r2SCAN+rVV10 predicts that Ga4SnSb2Se (I-42m) has a G of 31.3 GPa, an E of 78.5 GPa, a Poisson ratio of 0.25, a mass density of 5.44 g cm⁻³, a bulk modulus (K) of 53.3 GPa and a universal anisotropy index A^U of 0.51.
r2SCAN+rVV10 gives Au2GaBr6 (C2/c) an average volume per atom of 35.8 Å³ per atom.